Calculations on neutral antisite Bi on the Se sublattice (Bi<sub>Se</sub>) (next to 6 Sb) in BiSb<sub>5</sub>Se<sub>3</sub>Te<sub>6</sub> (No. 156) (supercell size: 45 atoms) with rev-vdW-DF2 (remark: doubtful) yield a cell spin magnetic moment of 0.424 μ_B and a maximum spin magnetic moment on a single atom of 0.049 μ_B.